First-principles data

tetragonal Sr2MgIn2(100) surface [P4/mbm], 15.8 Å slab
functional: PET-OMat-S (machine-learned potential)
surface energy σ: 0.52 J/m²

MgTi2Ga2 [P4/mbm], (100) surface, 6.9 Å film
functional: DFT (PBEsol)
surface energy σ: 1.92 J/m²

W5Mo4 [I4/mmm], (101) surface, 11.9 Å film
functional: hybrid DFT (HSE06)
remark: doubtful: it includes the strain energy of another functional's geometry
surface energy σ: 4.00 J/m²

orthorhombic PtNiCu3(110) surface [Imm2], 4.2 Å slab
functional: hybrid DFT (HSE06)
remark: doubtful: it includes the strain energy of another functional's geometry
surface energy σ: 1.45 J/m²

tetragonal Rb2PBr5(100) surface [I4mm], 11.6 Å slab
functional: DFT (r2SCAN)
surface energy σ: 0.12 J/m²

monoclinic Pb4SnSe4Te(010) surface [Cm], 8.7 Å slab
functional: DFT (r2SCAN)
surface energy σ: 0.27 J/m²

rhombohedral ordered PbSe0.4Te0.6(11-20) surface [R-3m], 8.9 Å slab
functional: hybrid DFT (HSE06)
surface energy σ: 0.23 J/m²

rhombohedral MgCd4Se2Te3(11-20) surface [R3m], 6.7 Å slab
functional: DFT (PBEsol)
surface energy σ: 0.32 J/m²

Co2Pt3 [I4/mmm], (110) surface, 5.7 Å film
functional: MACE-MPA-0 (machine-learned potential)
surface energy σ: 2.07 J/m²

tetragonal La5As4Bi(110) surface [I4/mmm], 12.4 Å slab
functional: DFT (r2SCAN)
surface energy σ: 0.56 J/m²

hexagonal SrAuAs(11-20) surface [P-6m2], 8.9 Å slab
functional: DFT (PBEsol)
surface energy σ: 0.86 J/m²

orthorhombic AuAl(010) surface [Pnma], 8.8 Å slab
functional: DFT (r2SCAN)
surface energy σ: 1.18 J/m²